Simulation summary

hexagonal Pd2Ge [P-62m] by revTPSS -> calculated density 10.80 g/cm^3, density of states at the Fermi level 0.22 per eV per atom [observed: density = 10.69 g/cm³ (Fe2P type, X-ray density)]
Na3GdI2Br4 [P21/c] by DFT-r2SCAN -> calculated density 4.05 g/cm^3, energy above the convex hull of competing phases 17 meV/atom, crystal binding energy relative to isolated atoms 3.30 eV/atom
praseodymium copper germanide (PrCuGe) [P-6m2, no. 187] by DFT-r2SCAN -> calculated density 7.18 g/cm^3, energy above the convex hull of competing phases 29 meV/atom, density of states at the Fermi level 0.45 per eV per atom
HgLi2SiO4 [Pmn21, no. 31] by r²SCAN+rVV10 -> calculated density 5.78 g/cm^3, energy above the convex hull of competing phases 12 meV/atom, crystal binding energy relative to isolated atoms 4.70 eV/atom
scandium lead carbide (Sc3PbC) [Pm-3m, no. 221] by r²SCAN+rVV10 -> calculated density 6.31 g/cm^3, energy above the convex hull of competing phases -55 meV/atom, crystal binding energy relative to isolated atoms 5.53 eV/atom, density of states at the Fermi level 0.51 per eV per atom
Mg7Ge9O24 [R3], no spin by r²SCAN+U -> calculated density 5.04 g/cm^3
brucite-type MnO2H2 by r²SCAN+U+rVV10 -> calculated density 3.38 g/cm^3, energy above the convex hull of competing phases -24 meV/atom [observed: density = 3258 kg/m³ (trigonal, 286 K)]
SrGa2 intermetallic [P6/mmm, no. 191] by DFT-r2SCAN -> calculated density 4.90 g/cm^3, energy above the convex hull of competing phases -55 meV/atom, crystal binding energy relative to isolated atoms 3.09 eV/atom, density of states at the Fermi level 0.38 per eV per atom
yttrium zirconium nitride (Y2Zr2N3) [R-3m, no. 166] by DFT-r2SCAN -> calculated density 6.22 g/cm^3, energy above the convex hull of competing phases 52 meV/atom, crystal binding energy relative to isolated atoms 6.52 eV/atom, density of states at the Fermi level 0.44 per eV per atom
La6MoO12 [R-3] by r²SCAN+rVV10 -> calculated density 6.19 g/cm^3, energy above the convex hull of competing phases 11 meV/atom, crystal binding energy relative to isolated atoms 6.93 eV/atom
Hf2In5 [P4/mbm] by r²SCAN+rVV10 -> calculated density 9.65 g/cm^3, energy above the convex hull of competing phases -42 meV/atom, crystal binding energy relative to isolated atoms 4.06 eV/atom, density of states at the Fermi level 0.46 per eV per atom
Zn8Cd7WSi16P32 [I-4, no. 82] by DFT-r2SCAN -> calculated density 3.81 g/cm^3, energy above the convex hull of competing phases 57 meV/atom, crystal binding energy relative to isolated atoms 3.58 eV/atom
terbium titanium tantalum oxide (TbTiTaO6) [Pna21, no. 33] by DFT-HSE06 -> calculated density 7.63 g/cm^3, energy above the convex hull of competing phases -4 meV/atom
Y3O4Cl [Cmcm, no. 63] by DFT-r2SCAN -> calculated density 4.48 g/cm^3, energy above the convex hull of competing phases 13 meV/atom, crystal binding energy relative to isolated atoms 6.83 eV/atom
Ag3BiSe4 [C2/m] by DFT-r2SCAN -> calculated density 7.58 g/cm^3, energy above the convex hull of competing phases 27 meV/atom, density of states at the Fermi level 0.36 per eV per atom
Ga8SbP7 [F-43m, no. 216] by DFT-r2SCAN -> calculated density 4.38 g/cm^3, energy above the convex hull of competing phases 43 meV/atom, crystal binding energy relative to isolated atoms 3.50 eV/atom
barium antimonide (Ba11Sb10) [Immm, no. 71] by r²SCAN+rVV10 -> calculated density 5.50 g/cm^3, energy above the convex hull of competing phases 0 meV/atom, crystal binding energy relative to isolated atoms 3.76 eV/atom, density of states at the Fermi level 0.03 per eV per atom
BaIrGa3 [Cmcm] by DFT-r2SCAN -> calculated density 8.11 g/cm^3, energy above the convex hull of competing phases 63 meV/atom, crystal binding energy relative to isolated atoms 4.06 eV/atom, density of states at the Fermi level 0.40 per eV per atom
calcium manganese fluoride (Ca2MnF6) [I4/mmm, no. 139] by r²SCAN+U -> calculated density 3.60 g/cm^3, energy above the convex hull of competing phases 20 meV/atom
BiS2 [C2/m] by r²SCAN+D4 -> calculated density 6.24 g/cm^3, energy above the convex hull of competing phases 13 meV/atom
hafnium tin carbide (Hf2Sn2C) [P-3m1, no. 164] by DFT-r2SCAN -> calculated density 9.76 g/cm^3, energy above the convex hull of competing phases 204 meV/atom, crystal binding energy relative to isolated atoms 5.83 eV/atom, density of states at the Fermi level 0.74 per eV per atom
Cu2SiSe2S [Imm2, no. 44] by r²SCAN+rVV10 -> calculated density 4.96 g/cm^3, energy above the convex hull of competing phases 51 meV/atom, crystal binding energy relative to isolated atoms 3.97 eV/atom, density of states at the Fermi level 0.10 per eV per atom
Ga3Rh(NO2)4(NO3)16 [P1] by r²SCAN+rVV10 -> calculated density 2.53 g/cm^3, energy above the convex hull of competing phases 4 meV/atom, crystal binding energy relative to isolated atoms 3.81 eV/atom
gadolinium tantalum niobium oxide (Gd12TaNb3O28) [C2/m, no. 12] by DFT-r2SCAN -> calculated density 7.73 g/cm^3, energy above the convex hull of competing phases 3 meV/atom, crystal binding energy relative to isolated atoms 7.09 eV/atom